crystal, space group, theory, mean bond length between the Cd site and its 12 nearest neighbours [Å]
Cd7Sn3, #12, PBEsol, 3.185